MACE-MPA-0 (machine-learned potential) gives Ru3PuB2 [#191] a compression modulus of 191 GPa.
PET-MAD-S 1.6 (machine-learned potential) gives Zn5Pd4Ir [#123] a compression modulus of 145 GPa.
MACE-MPA-0 (machine-learned potential) predicts that CuCoSnSe4 [Imma] has a compression modulus of 65 GPa.
SevenNet-l3i5 (machine-learned potential) predicts that Sn4Au3 [#166] has a compression modulus of 59 GPa.